Computed values

Q: What does HISS give for La<sub>2</sub>Al<sub>3</sub>Si in Pmm2?
A: The K<sub>0</sub> is 76 GPa.

Q: What does r2SCAN meta-GGA give for Si<sub>3</sub>GeC<sub>6</sub> in Cm (-0.75% biaxial strain in the (100) plane)?
A: The strain energy E<sub>s</sub> is 1.798 meV atom⁻¹ and the average in-plane stress (σ<sub>xx</sub> + σ<sub>yy</sub>)/2 (tensile > 0) is -3.823 GPa.